Computed values

CH₃N adsorbed on the Al/Cu-terminated (101) surface of θ-CuAl₂ | rev-vdW-DF2 | shortest adsorbate-to-substrate N–Al bond distance: 1.87 Å | shortest adsorbate-to-substrate N–Cu bond distance: 2.07 Å | internal C-H bond length of the adsorbate: 1.10 Å | internal C-N bond length of the adsorbate: 1.48 Å